Computed values

Formula, Symmetry, Case, lab value, Method, Remark, Result
AgCu2Sn4, "C2/m, No. 12", lattice fixed to that of NiCu2Sn4, -, DFT-r2SCAN, -, bulk elastic modulus 123 GPa
Mg2Mn2S3Se, "C2/m, No. 12", -, -, revPBE0, -, calculated band gap E_g 3.38 eV
TlAsP2Te6, "P21, No. 4", -, -, DFT-PBEsol, doubtful, effective mass of electrons 0.43 mₑ
Fe2Pt2Pd5, C2/m, spins ferromagnetic, -, DFT-r2SCAN, -, mean density of states in a window of roughly ±0.4 eV centred on E_F 0.738 states/eV per atom; near-E_F spin polarization -30.07 %; highest spin magnetic moment among all atomic sites 3.408 μB
SrAuSn2, "Cmcm, No. 63", uniaxial [100] strain of -2%, -, SevenNet-0 (machine-learned potential), -, strain energy 0.608 meV/atom; longitudinal stress in uniaxial tension (+) or compression (−) -0.350 GPa
GdHgAsO, "P4/nmm, No. 129", -, -, LDA+U+SOC, -, highest spin magnetic moment among all atomic sites 6.818 μB; maximum absolute local orbital moment 0.015 μB
LaPt2Ge2, "P4/nmm, No. 129", -, -, DFT-PBEsol, -, ρ 11.75 g cm⁻³; nearest-neighbor distance averaged over all atoms 2.650 Å; unit-cell parameter a 4.381 Å; lattice parameter c 9.934 Å; mean distance between the lanthanum site and the 16 closest atoms 3.323 Å
Zr4Pt2NiPd, "P1, No. 1", "ordered, space group P1, 67% unlike pairs", -, BEEF-vdW, doubtful: it includes the strain energy of another functional's geometry, formation energy -0.78 eV per atom
Ba3SiS4O, R3m, at 0.5 GPa, -, DFT-PBEsol, -, average volume per atom 27.0 A^3/atom
Ag2CdSiSe2Te2, Pc, -, -, PET-OMat-S (machine-learned potential), -, bulk elastic modulus 41 GPa
WAlS4, "C2/m, No. 12", -, -, PET-MAD-S 1.6 (machine-learned potential), -, G_Hill 43.64 GPa; Young's modulus (Voigt–Reuss–Hill average) 104.5 GPa; Voigt-Reuss-Hill Poisson ratio ν_VRH 0.198; longitudinal sound speed in the polycrystalline material 4.826 km/s; transverse elastic wave velocity in the polycrystal 2.962 km/s; Debye temperature from elastic constants 365.6 K
AgNi8CuSn2, P3m1, -, -, r2SCAN+rVV10, -, mean density of states in a window of roughly ±0.4 eV centred on E_F 1.014 states/eV per atom
zinc-blende cadmium telluride, -, -, "band gap = 1.4 eV (298 K, direct)", DFT-HSE06, -, calculated band gap E_g 1.29 eV
ZnCd4S4Se, "P1, No. 1", -, -, DFT-PBEsol, -, average volume per atom 24.2 A^3/atom
Nb6Mg3Ag, "Amm2, No. 38", lattice fixed to that of Nb6AgHg3, -, DFT-HSE06, -, mean density of states in a window of roughly ±0.2 eV centred on E_F 0.587 states/eV per atom
PdNi2Zn, "P4/mmm, No. 123", -, -, DFT-PBEsol, without LO-TO splitting, top zone-centre optical mode 261 cm⁻¹